GGA-PBEsol run on GeP (germanium phosphide), atomically thin sheet finished: electron affinity = 4.0 eV
GGA-PBE run on cubic gallium(III) arsenide (110), 4.1 Å slab finished: electron affinity = 3.7 eV; vs experiment: electron affinity 4.07 eV (single crystal, (110) face, photoelectric threshold minus gap)
DFT-LDA run on InAl₂BSb₄ (112̄0) [R3m], 8.4 Å slab finished: electron affinity = 4.3 eV
DFT-LDA run on CdHgAsI (112̄0) [R3m], 9.2 Å slab finished: electron affinity = 4.5 eV
GGA-PBE run on chalcopyrite ZnGeP2 [I-42d], (110) surface, 7.7 Å film finished: electron affinity = 4.6 eV; vs experiment: ZnGeP2 (I-42d): electron affinity 3.5 eV
r2SCAN+D3(BJ) run on zincblende zinc telluride (110), 19.3 Å slab finished: electron affinity = 3.2 eV; vs experiment: ZnTe (F-43m): electron affinity 3.5 eV (approximate value)
r²SCAN run on beta-tin(IV) nitride (0001) [P6₃/m], 6.9 Å slab finished: electron affinity = 5.4 eV
DFT-LDA run on rhombohedral Bi2Se3 [R-3m], sheet, 1 layer finished: electron affinity = 5.3 eV
GGA-PBE run on GeS₂ (germanium(IV) sulfide) [P3₂21], (101̄0) surface, 11.5 Å slab finished: electron affinity = 4.3 eV
PBE+D3 run on Ga₂TeSe [P6₃mc], atomically thin sheet, thickness of 3 layers (remark: doubtful) finished: electron affinity = 3.8 eV
PBE+D3(BJ) run on 2H-tin(IV) sulfide, atomically thin sheet, thickness of 2 layers finished: electron affinity = 5.2 eV; vs experiment: SnS2 (P-3m1): electron affinity 4.16 eV (single crystal, 300 K, slight surface contamination, possible band bending, XPS and IPES)
GGA-PBE run on cubic indium(III) nitride (110), 3.6 Å slab finished: electron affinity = 4.3 eV; vs experiment: InN (P63mc): electron affinity 5.8 eV (approximate value)
GGA-PBEsol run on Y₂Hf₂O₇ (yttrium hafnate) [C2/m], (010) surface, 9.4 Å slab finished: electron affinity = 2.2 eV
PBE+D3(BJ) run on Sb₂S₃ (antimony sulfide) [R3̄m], atomically thin sheet, thickness of 2 layers finished: electron affinity = 5.1 eV
DFT-LDA run on Cu2O [Pn-3m], (111) surface, 9.8 Å film finished: electron affinity = 4.7 eV; vs experiment: Cu2O (cuprite, Pn-3m): electron affinity 3.1 eV (300 K, approximate)
DFT-LDA run on Ge₅Si (010) [Imm2], 18.2 Å film with H-terminated surfaces finished: electron affinity = 3.7 eV
GGA-PBEsol run on NaGaTe₂ (101) [I4/mcm], 15.5 Å slab finished: electron affinity = 4.2 eV
PBE+D3(BJ) run on lonsdaleite (C) [P63/mmc], (0001) surface, 6.2 Å film, hydrogen-capped finished: electron affinity = 1.0 eV
GGA-PBEsol run on CaSiGe (112̄0) [R3m], 9.7 Å slab finished: electron affinity = 3.1 eV
GGA-PBEsol run on orthorhombic distrontium silicide (010), 10.3 Å slab finished: electron affinity = 2.5 eV
GGA-PBE run on rocksalt barium monoxide (110) [Fm3̄m], 6.0 Å slab finished: electron affinity = 1.7 eV; vs experiment: BaO (Fm-3m): electron affinity 1 eV (single crystal, approximate value, optical)
PBEsol+D3(BJ) run on In₃PAsSb (010) [Imm2], 4.4 Å slab finished: electron affinity = 3.7 eV
r²SCAN run on zincblende aluminium phosphide (110), 9.7 Å slab finished: electron affinity = 4.7 eV
HSEsol run on ThCl4 [I41/amd], (110) surface, 14.9 Å film (remark: doubtful: the k-points may have missed a band edge, or a crossing of bands) finished: electron affinity = 3.9 eV